First-principles data

gas-phase reaction AsH2(NH2) → AsH2 + NH2 by a collision-limit estimate on ωB97M(2)//PBE0-D3(BJ) (remark: not checked against measurements) → log10 of an upper bound on the high-pressure rate constant in s⁻¹ (200 °C) -12.6, log10 of an upper bound on the high-pressure rate constant in s⁻¹ (300 °C) -7.4, log10 of an upper bound on the high-pressure rate constant in s⁻¹ (400 °C) -3.7
free pair of neutral scandium and rubidium atoms, lowest-energy state found, zero impact parameter, as a function of c.m. collision energy by scalar-relativistic MP2 (remark: not checked against measurements) → distance of closest approach (at 1000 eV) 0.555 Å
TaH(CH₃)₃Cl adsorbed on the (110) facet of Al₃Ta with Al as the terminating layer by rev-vdW-DF2 (remark: this method missed its lab check) → formation energy (against Ta(s), CH4(g), HCl(g) and H2(g)) -0.01 eV
the Cu vacancy on fcc Cu(210), in a larger cell of 180 sites, ideal cut by RPBE (remark: the same calculation in r2SCAN missed its lab check on pure metals' adatoms; this ideal face wouldn't be stable in equilibrium) → migration barrier (along [001]) 0.53 eV, migration barrier (across [001]) 0.59 eV
a-Ta₂O₅ with an OH site density of 4.7 sites/nm², (benzene)(1,3-cyclohexadiene)ruthenium adsorbed, 1.27 nm² surface unit cell by optB88-vdW//r2SCAN+rVV10 (remark: not checked against measurements; one patch of a glass that a learned potential made; the slab has a lower form) → molecular adsorption energy (negative if bound) -1.39 eV
the gas-phase dissociation TiF2Cl2⁻ → TiFCl2 + F⁻ by ωB97M-V//ωB97X-D3(BJ) (remark: not checked against measurements) → dissociation energy at 0 K 4.66 eV
(10-10) 180° domain wall in wurtzite AlP, zigzag inversion domain boundary of IDB* type, (0001) biaxial strain of +3% by r2SCAN+rVV10 (remark: not checked against measurements) → wall energy 170.2 mJ/m², barrier for the whole wall to move one step 387.7 mJ/m², field that removes the barrier for the whole wall to move at 0 K 29 MV/cm, change in polarization across the wall 173.4 μC/cm²
monoclinic hafnium oxide (space group #14), iron interstitial, charge +3, spin 3/2, about Ci symmetry, nucleus: O with 3 Hf at 2.07 to 2.08 Å, 3.63 Å from the atom with the most spin, mean of 2 alike by r2SCAN on HSE06 geometries → net spin on the atom (in its Voronoi cell) 0.005 electrons
Gd-doped polar orthorhombic Hf₀.₅Zr₀.₅O₂ (Pca2₁) with Gd on 6.25% of cation sites and charge-compensating vacancies on 1.56% of O sites, single-domain (111) epitaxial film at -2% in-plane biaxial strain, single Hf₁₅Zr₁₅Gd₂O₆₃ SQS, 1 ∥ long axis, 3 ∥ polarization defined relative to the fluorite phase by r2SCAN+rVV10 (remark: not checked against measurements) → elastic constant C44 88 GPa, elastic constant C55 87 GPa, elastic constant C66 124 GPa
InAs (F-43m) at a substitutional B doping level of 5.6×10²⁰ cm⁻³ (In-site dopant fraction x = 3.12%), periodic impurity array (q = 0), undoped r2SCAN+rVV10 latt. params., w/o SOC by TASK on r2SCAN geometries (remark: not checked against measurements) → number of free carriers per dopant in the host's bands 0.00
a-GaZnO (Ga:Zn = 2:1), Ga atom (with a share of the trapped electrons; neighbours O at 1.90, 1.95 and 1.95 Å; nearest metal Ga at 2.50 Å; 1.09 Å from the defect) at an O vacancy holding one H (charge -1; as H on metal; the missing O was bonded to 2 Ga and 2 Zn; nearest metals Ga at 1.1 Å, Ga at 1.7 Å, Zn at 2.5 Å, Ga at 3.2 Å and Zn at 3.4 Å) by LAK ΔSCF on r2SCAN geometries (remark: not checked against measurements; a learned potential made the glass; metals trap two of the electrons, and in HSE06 such forms are almost never as stable as charge +1; includes a lasting rearrangement of the glass; without the cell's charged background, about 0.2 eV higher per unit of positive charge) → core-level Ga 2p binding-energy shift (relative to its element's mean in the defect-free film) -0.36 eV
hydroxylated α-cristobalite SiO₂(101) (single silanols, 4.9 OH/nm²), cell's unreacted O-H bonds (2, held in place) around the step O-H* + Si(nPr)(OMe)3 → O-Si(nPr)(OMe)2* + MeOH, 1.6 nm² supercell by PBEsol Born charges (remark: not checked against measurements; rough, from few k-points) → summed infrared intensity of their stretches (before the step, field normal to the surface) 12 km/mol